First-principles data

α-NbO2 (I41/a) / r2SCAN meta-GGA / shortest Nb–O distance 1.92 Å
LiCl·H2O (#63), native chlorine interstitial / DD-RSH-CAM / transition level ε(+1/0) measured from the VBM 3.46 eV / transition level ε(+1/0) measured down from the CBM 5.78 eV / transition level ε(0/−1) measured from the VBM 4.06 eV / transition level ε(0/−1) measured down from the CBM 5.18 eV
YP5O14 (#15), substitutional sulfur impurity at the oxygen site, Wyckoff site 8f, x = 0.08, y = 0.07, z = 0.09, optimal growth conditions for forming this defect / r²SCAN with HSE06 band edges (remark: further charges may be stable) / formation energy at the VBM for charge state +2 -2.00 eV / formation energy at the VBM for charge state +1 -0.78 eV / formation energy at the VBM for charge state 0 0.95 eV
ZnGeAsP (0001) surface (#160), Zn-terminated, with P beneath / r2SCAN meta-GGA / electron work function 3.17 eV
Nb2CSe2 (P-3m1) / r²SCAN+rVV10 / calculated bandgap 0.00 eV
Ti3Sn2O10 (Cmm2), (010) surface, ending in 5 O over Ti6Sn4O10 / r2SCAN meta-GGA / O surface-atom displacement along the outward normal, referenced to the slab center 0.02 Å
MgPd5P (#123), dilute S solute / r2SCAN meta-GGA (remark: it replaces P; with a chemical potential of -2.25 eV for the replaced atom) / heat of solution with respect to the pure elemental solute -1.26 eV
TeO3 (0001) surface (#167), terminated by a half-occupied layer of O, with Te beneath, from the bulk band edges / r2SCAN meta-GGA / ionization potential (IP) 9.06 eV